Computed values

[DFT-PBEsol] MnPS₃, 2D form (remark: not the ground state): largest local spin magnetic moment μ_spin = 4.147 Bohr magnetons